{"compound": "LuH2Cl", "space_group": "R-3m", "method": "LDA", "reciprocal of the direction-averaged inverse hole effective mass [m0]": 0.164}
{"compound": "Cd3ZnMg2S2Se4", "space_group": "P1, #1", "method": "GGA-PBEsol", "reciprocal of the direction-averaged inverse hole effective mass [m0]": 0.406, "Hill-averaged shear modulus GH [GPa]": 17.21, "Hill-averaged Young's modulus [GPa]": 46.76, "maximum zone-centre vibrational frequency of the computational cell [cm⁻¹]": 344.7, "formation energy referenced to the Cmc21 phases of MgCd2SSe2 and MgZn2SSe2 [meV per atom]": 2.862, "ν_VRH": 0.359}
{"compound": "B5P2AsSb2", "space_group": "R3m, #160", "method": "r²SCAN", "reciprocal of the direction-averaged inverse hole effective mass [m0]": 0.240}
{"compound": "NbLaSrBaO6", "space_group": "Cm, #8", "method": "HISS", "remark": "doubtful", "reciprocal of the direction-averaged inverse hole effective mass [m0]": 2.620}
{"compound": "Pt2Ti2GeSi", "space_group": "R3m, #160", "method": "GGA-PBEsol", "reciprocal of the direction-averaged inverse hole effective mass [m0]": 0.699, "Hill-averaged shear modulus GH [GPa]": 69.22, "Hill-averaged Young's modulus [GPa]": 183.4, "second-order elastic constant C11 [GPa]": 280.3, "second-order elastic constant C12 [GPa]": 128.4}
{"compound": "Na4Rb2KCsTe4", "space_group": "I4mm, #107", "method": "GGA-PBEsol", "remark": "doubtful", "reciprocal of the direction-averaged inverse hole effective mass [m0]": 0.988}
{"compound": "AlGaZnSeS2Te", "space_group": "P1, #1", "method": "r²SCAN+SOC", "remark": "doubtful", "reciprocal of the direction-averaged inverse hole effective mass [m0]": 0.831}
{"compound": "VAg3Te4", "space_group": "P-43m, #215", "method": "AM05", "reciprocal of the direction-averaged inverse hole effective mass [m0]": 0.440, "Hill-averaged shear modulus GH [GPa]": 9.11, "Hill-averaged Young's modulus [GPa]": 23.83, "second-order elastic constant C11 [GPa]": 36.77, "second-order elastic constant C12 [GPa]": 12.58}
{"compound": "Mg2AlNbO6", "space_group": "Fm-3m", "method": "N12-SX", "remark": "doubtful", "reciprocal of the direction-averaged inverse hole effective mass [m0]": 1.369}
{"compound": "KSrAs", "space_group": "F-43m", "method": "r²SCAN", "reciprocal of the direction-averaged inverse hole effective mass [m0]": 1.367}
{"compound": "Ba2LuPO6", "space_group": "Fm-3m", "method": "r²SCAN", "remark": "doubtful", "reciprocal of the direction-averaged inverse hole effective mass [m0]": 1.892}
{"compound": "ZnLiPSe4", "space_group": "I-4, #82", "method": "r²SCAN", "reciprocal of the direction-averaged inverse hole effective mass [m0]": 0.804}
{"compound": "CuCs5Sb2", "space_group": "R-3m, #166", "method": "HSE06", "reciprocal of the direction-averaged inverse hole effective mass [m0]": 0.887}
{"compound": "Al4NAs2P", "space_group": "I-4, #82", "method": "GGA-PBEsol", "remark": "doubtful", "reciprocal of the direction-averaged inverse hole effective mass [m0]": 1.018}
{"compound": "In2ScNaCl6", "space_group": "R3, #146", "method": "r²SCAN", "remark": "doubtful", "reciprocal of the direction-averaged inverse hole effective mass [m0]": 1.514}
{"compound": "NbLu2KO6", "space_group": "C2/m, #12", "method": "LDA", "remark": "doubtful", "reciprocal of the direction-averaged inverse hole effective mass [m0]": 1.929}
{"compound": "MoMgO4", "space_group": "Cmcm, #63", "method": "LDA", "reciprocal of the direction-averaged inverse hole effective mass [m0]": 1.373}
{"compound": "Cu4Li3NaS4", "space_group": "C2/m, #12", "method": "GGA-PBEsol", "reciprocal of the direction-averaged inverse hole effective mass [m0]": 0.275, "Hill-averaged shear modulus GH [GPa]": 18.85, "Hill-averaged Young's modulus [GPa]": 50.80, "maximum zone-centre vibrational frequency of the computational cell [cm⁻¹]": 358.7, "formation energy referenced to the P63/mmc phases of NaCuS and LiCuS [meV per atom]": 7.403, "ν_VRH": 0.347}
{"compound": "AlInB2As4", "space_group": "Pmm2, #25", "method": "r²SCAN", "remark": "doubtful", "reciprocal of the direction-averaged inverse hole effective mass [m0]": 0.182}
{"compound": "W2GaAlSc2O12", "space_group": "P-3, #147", "method": "AM05", "reciprocal of the direction-averaged inverse hole effective mass [m0]": 1.046}
{"compound": "Mo2W2Te5Se3", "space_group": "Pm, #6", "method": "rVV10", "reciprocal of the direction-averaged inverse hole effective mass [m0]": 1.405, "Hill-averaged shear modulus GH [GPa]": 26.02, "Hill-averaged Young's modulus [GPa]": 64.92, "maximum zone-centre vibrational frequency of the computational cell [cm⁻¹]": 299.6, "formation energy referenced to the P-6m2 phases of WMoSe4 and WMoTe4 [meV per atom]": 18.14, "ν_VRH": 0.247}
{"compound": "Ti2Si3C5", "space_group": "P3m1, #156", "method": "r²SCAN", "remark": "doubtful", "reciprocal of the direction-averaged inverse hole effective mass [m0]": 1.946}
{"compound": "SiGeS4", "space_group": "I4_1/a, #88", "method": "LDA", "reciprocal of the direction-averaged inverse hole effective mass [m0]": 0.909, "maximum zone-centre vibrational frequency of the computational cell [cm⁻¹]": 587.6, "formation energy referenced to the P42/nmc phases of GeS2 and SiS2 [meV per atom]": -4.056}
{"compound": "AgNa3F3Br", "space_group": "Pm-3m, #221", "method": "r²SCAN", "remark": "doubtful", "reciprocal of the direction-averaged inverse hole effective mass [m0]": 1.545}